Compound, Space group, System, measured, Method, Remark, net spin moment [Bohr magnetons per atom]
monoclinic Ag2CoSiO4, Pc, -, -, r²SCAN, -, 0.38
ZnSn2CuO4, P4mm, -, -, PBE, -, 0.03
trigonal MnVCS, P3m1, "biaxially strained by +2.4% in the (0001) plane, cell otherwise fixed", -, PBEsol, -, 0.51
trigonal HfV4S5Se5, P3m1, pressurized to 4 GPa, -, optB86b-vdW, doubtful, 0.08
trigonal Mn3S2Te, P3m1, -, -, HSE06, not the ground state, 2.50
tetragonal GaVS2Se2, P-4m2, under biaxial strain of -3% in the (001) plane, -, LDA, -, 0.16
tetragonal Ba2In2MnO6, I4/mmm, -, -, PBE, -, 0.37
BiFeO3, P4mm, +1.6% biaxial strain in the (001) plane, "BiFeO3 (perovskite): saturation moment per atom = 0.01 μB (in a saturating field, 5 K, weak ferromagnetism of canted antiferromagnet, epitaxial film, SQUID magnetometry)", vdW-DF, -, 0.00
tetragonal Sc2MnS4Cl2, I4/mmm, -, -, LDA, -, 0.33
tetragonal LiMnAs, P4/nmm, -, -, r²SCAN, -, 0.00
orthorhombic VFeS2F2, Pmm2, -, -, LDA+U, -, 1.06
orthorhombic Fe5Ni3, C222, "biaxially strained by +2% in the (001) plane, cell otherwise fixed", "unstrained Fe0.625Ni0.375 (alloy): saturation moment per atom = 1.914 μB (2 K, mean moment, mainly fcc)", LDA, -, 1.89